First-principles data

[DD-PBE0 on HSE06 geometries] HfZrO4 [Pc], F on O's site next to Y on Hf's site, polar orthorhombic phase, Hf and Zr in alternate (001) planes, charge -1, spin 1/2, on the O site with 1 Hf and 2 Zr at a mean 2.11 Å, about C1 symmetry, nucleus: Y with 7 O at 2.15 to 3.00 Å and 1 F at 2.32 Å, part of the defect, 3.9 Å from the atom with the most spin (remark: hardly checked against measurements for such a metal; this charge is never the stable one; the isotropic part lacks core polarization): isotropic ⁸⁹Y hyperfine coupling a = 0.00 MHz, axial ⁸⁹Y hyperfine coupling b (A∥ = a + 2b) = -0.07 MHz